Calculated properties

[r²SCAN] Lu6WO12 (space group R-3): static relative permittivity = 24.9
[r²SCAN] MnPtAl (space group P-62m): maximum on-site magnetic moment = 3.93 μ_B, net magnetization = 1.01 T, Fermi-level spin polarization magnitude = 38 %, energy of the lowest non-ferromagnetic order relative to the ferromagnetic state = 8 meV per magnetic atom
[Meep, on r²SCAN+rVV10] LaCu2In2 (space group P4/nmm): 193 nm extinction ratio as a wire-grid polarizer = 13.1 dB, WGP transmission T (λ = 193 nm) = 28 %
[r²SCAN] Ta2ReB2 (201) (space group P4/mbm): specific surface energy = 3.18 J m⁻²